Formula	Symmetry	Case	Method	Remark	Electron effective mass [electron masses]	expt.
PbHg₂S₂Se	P3m1, no. 156	-	PBEsol	doubtful: the gap is so narrow that the bands may be inverted	0.08	-
ZrO2	P42/nmc	-	PBEsol	-	0.76	-
ordered Sr₀.₅Ca₀.₅Zr₀.₅Ti₀.₅O₃	P-42c, no. 112	+1% uniaxial strain along [001]	LDA	-	1.08	-
orthorhombic lithium selenoindate	-	-2% biaxial strain in the (010) plane	WC	-	0.21	-
ordered Ge₀.₅Si₂.₅N₄	I-4, no. 82	+4.5% biaxial strain in the (100) plane, other dimensions held	optB88-vdW	-	0.58	-
La2Y2Lu2O9	P3m1	-	LDA	doubtful	1.81	-
2H-gallium monophosphide	-	+2.4% uniaxial strain along [11-20], other dimensions held	PBE	-	0.17	GaP (F-43m): electron mass 0.25 m_e (n-type, cyclotron mass, B along [100], pulsed-field cyclotron resonance)
ordered Si₀.₂₅Sn₀.₂₅Ge₀.₅O₂	P2/m, no. 10	-	PBEsol	-	0.26	-
hexagonal yttrium monoaluminate	-	-	PBE+D3(BJ)	-	0.40	-
SnSi2O6	C222	-	PBE	-	0.63	-
InGa₂P₃	Cm, no. 8	+0.75% uniaxial strain along [100]	r2SCAN	-	0.29	-
lithium scandium tetrafluoride (LiScF₄)	R-3m, no. 166	-	rev-vdW-DF2	doubtful	7.94	-
ordered Na₃OBr₀.₅I₀.₅	P4/mmm, no. 123	-0.5% biaxial strain in the (100) plane	PBE	-	0.29	-
ordered Si₀.₇₅Ge₀.₂₅O₂	R-3, no. 148	-	PBEsol	-	0.38	-
Sc5InAlN7	Cm	-2.4% biaxial strain in the (001) plane	r2SCAN	-	0.43	-
elemental sulfur (S)	P3₂21, no. 154	+0.75% biaxial strain in the (0001) plane	r2SCAN+D4	-	0.68	-
sodium bismuth disulfide (NaBiS₂)	R-3m, no. 166	-	PBEsol	-	0.23	-
InGaAlSb3	Cc	-	PBE+D3(BJ)	-	0.02	-
rutile titanium(IV) oxide	P4₂/mnm, no. 136	-3% biaxial strain in the (001) plane	GFN1-xTB (tight binding)	-	1.03	unstrained TiO2 (anatase, I41/amd): electron mass 1 m_e (approximate)
ordered InP₀.₈₇₅As₀.₁₂₅	Fmm2, no. 42	-	PBEsol	-	0.04	-
tin dibromide (SnBr₂)	Pnma, no. 62	-	LDA	-	0.89	-
Pt₃ZnO₆	Cmmm, no. 65	+1.5% uniaxial strain along [100], other dimensions held	r2SCAN	-	0.63	-
Li₂PbHfSe₄	Pmm2, no. 25	-	LDA	doubtful	0.42	-
ordered Mg₀.₅Zn₀.₅GeO₃	R3, no. 146	-	PBE	-	0.28	-
divanadium pentoxide (V₂O₅)	Pmmn, no. 59	+2% uniaxial strain along [100], other dimensions held	LDA	-	2.04	-
Al2Se3	P-3m1	+2.4% uniaxial strain along [1-100]	PBE+D3(BJ)	doubtful: the gap is so narrow that the bands may be inverted	0.27	-
aluminum orthotantalate (AlTaO₄)	C2/m, no. 12	-2.4% biaxial strain in the (001) plane	PBEsol	-	1.10	-
ordered Na₀.₅Li₀.₅TaO₃	R3, no. 146	-	PBE	doubtful	0.85	-
MgZnO2	Pm	-	PBE	-	0.26	-
KAg₂PS₄	I-42m, no. 121	+2% biaxial strain in the (100) plane	PBEsol	-	0.23	-
Rb₃NbO₈	I-42m, no. 121	-	PBEsol	-	1.90	-
ordered K₀.₅Rb₀.₅H	P4/mmm, no. 123	-	PBE	doubtful	0.43	-